Computed values

Compound  Case  Functional  Shortest bond from adsorbate N to surface Rh [Å]  N-H bond length within the adsorbate [Å]  N-N bond length within the adsorbate [Å]
NH2NH on CH2CHCH2-precovered Rh(111) (2.0 CH2CHCH2/nm²)  surface cell area 1.01 nm²  rev-vdW-DF2  2.08  1.03  1.45